Q: What does r²SCAN give for K3Hg2SbO6 (space group C2/m)?
A: The E above hull is 11 meV/atom, the cohesive energy E$_{c}$ is 3.22 eV/atom, the calculated density is 6.41 g/cm3 and the formation energy with SOC is -1.296 eV/atom.